| formula | case | functional | remark | d(C–Si) at the transition state for the bond being cleaved [angstrom] | q_Bader(ads) at the TS [e] | ZPE correction to the forward barrier [eV] |
|---|---|---|---|---|---|---|
| reaction SiH3CH3* → CH3* + SiH3* on Ru/Si-terminated CsCl-type RuSi(110) precovered with 8.2 CH3 per nm² | 0.97 nm² of surface per periodic cell | rev-vdW-DF2 | the saddle has no imaginary mode on a rigid slab; the surface itself rearranges; the layer rearranges into a higher form than its reference, and a lower one may exist; the saddle is mainly another motion than the bond's breaking | 2.88 | -0.22 | -0.02 |